DFT results

[r2SCAN] rhombohedral BaNi(CO3)2 (R-3c, No. 167): calculated Eg (direct) = 2.98 eV
[HSE06] cubic ScAuSi (F-43m, No. 216): calculated Eg (direct) = 1.99 eV